Simulation summary

Task: estimate the GGA-PBE result for cubic Cr4Pd2B (Fd-3m, No. 227).
Answer: formation energy per atom 0.20 eV/atom

Task: estimate the DFT-LDA result for trigonal GeHf2C2Sn (P3m1, No. 156).
Answer: formation energy per atom 0.16 eV/atom

Task: estimate the GGA-PBEsol result for tetragonal WSe3 (P4/ncc, No. 130).
Answer: formation energy per atom -0.05 eV/atom

Task: estimate the DFT-LDA result for Pd2HgCoO4 (C2/m).
Answer: formation energy per atom -0.74 eV/atom

Task: estimate the SCAN result for tetragonal Na2SbNbO6 (P4/mmm, No. 123) (remark: doubtful: it includes the strain energy of another functional's geometry).
Answer: formation energy per atom -2.26 eV/atom

Q: What does SCAN give for orthorhombic Fe2CS (Pmc2_1, No. 26) (remark: doubtful: it includes the strain energy of another functional's geometry)?
A: The formation energy per atom is 0.21 eV/atom.

Q: What does PBE+U give for orthorhombic Mg4Cr2O7 (Cmce, No. 64)?
A: The formation energy per atom is -2.55 eV/atom.

Q: What does GGA-PBEsol give for SiGe5P8 (Pm)?
A: The formation energy per atom is 0.23 eV/atom.